formula	system	method	remark	result
V_O in amorphous In-Ga-Zn-O (In:Ga:Zn = 10:1:1 at. ratio)	177-atom cell, configuration 1, Fermi energy at the conduction band edge, ½O2 reference	HISS	a learned potential made the glass; not checked against measurements	lowest formation energy plus long-range migration barrier (charge +2) 3.98 eV
amorphous gallium zinc oxide (Ga:Zn = 1:5 in atomic ratio) with interstitial hydrogen	150-atom cell, configuration 7, Fermi energy at the conduction band edge, ½H2 reference	HSE06 (relaxed in HSE06)	a learned potential made the glass; the activation energy is too high, to judge by measurements	lowest formation energy plus long-range migration barrier (charge +1) 0.44 eV
V_O in amorphous In-Ga-Zn-O (In:Ga:Zn = 4:2:3 at. ratio)	mean over samples, E_F = E_CBM, vs. ½O2	HSE06 (relaxed in HSE06)	a learned potential made the glass; not checked against measurements	lowest formation energy plus long-range migration barrier (charge +2) 3.36 eV
interstitial H in amorphous InGaZnO4	168-atom sample no. 6, Fermi level at the conduction band minimum, against ½H2	HISS	a learned potential made the glass; the activation energy is too high, to judge by measurements	lowest formation energy plus long-range migration barrier (charge +1) 0.68 eV
V_O in amorphous In-Ga-Zn-O (In:Ga:Zn = 2:1:1 at. ratio)	mean over samples, E_F = E_CBM, vs. ½O2	HSE06	a learned potential made the glass; not checked against measurements	lowest formation energy plus long-range migration barrier (charge +2) 3.10 eV
O-site vacancy in 1:2 In:Zn amorphous oxide (cation atomic ratio)	mean over samples, E_F = E_CBM, vs. ½O2	HSE06	a learned potential made the glass; not checked against measurements	lowest formation energy plus long-range migration barrier (charge +2) 2.84 eV
V_O in amorphous In-Ga-Zn-O (In:Ga:Zn = 2:1:3 at. ratio)	162-atom cell, configuration 4, Fermi energy at the conduction band edge, ½O2 reference	HISS	a learned potential made the glass; not checked against measurements; corrected for the glass's own relaxation	lowest formation energy plus long-range migration barrier (charge +2) 3.99 eV
V_O in amorphous In-Ga-Zn-O (In:Ga:Zn = 2:3:1 at. ratio)	174-atom cell, configuration 6, Fermi energy at the conduction band edge, ½O2 reference	DD-PBE0	a learned potential made the glass; not checked against measurements; a lower path may be missing	lowest formation energy plus long-range migration barrier (charge +2) 4.79 eV
amorphous indium zinc oxide (In:Zn = 1:5 in atomic ratio) with interstitial hydrogen	150-atom cell, configuration 1, Fermi energy at the conduction band edge, ½H2 reference	DD-PBE0	a learned potential made the glass; the activation energy is too high, to judge by measurements	lowest formation energy plus long-range migration barrier (charge +1) 0.45 eV
interstitial H in amorphous In-Ga-Zn oxide (In:Ga:Zn = 3:2:1)	174-atom sample no. 1, Fermi level at the conduction band minimum, against ½H2	r2SCAN	a learned potential made the glass; the activation energy is too high, to judge by measurements	lowest formation energy plus long-range migration barrier (charge +1) 0.09 eV
amorphous indium zinc oxide (In:Zn = 2:1 in atomic ratio) with interstitial hydrogen	168-atom cell, configuration 3, Fermi energy at the conduction band edge, ½H2 reference	HSE06 (relaxed in HSE06)	a learned potential made the glass; the activation energy is too high, to judge by measurements; the highest saddle's energy is only estimated	lowest formation energy plus long-range migration barrier (charge +1) -0.15 eV
an O vacancy in amorphous In-Ga-Zn oxide (In:Ga:Zn = 4:1:1)	174-atom sample no. 4, Fermi level at the conduction band minimum, against ½O2	DD-PBE0	a learned potential made the glass; not checked against measurements; corrected for the glass's own relaxation	lowest formation energy plus long-range migration barrier (charge +2) 3.23 eV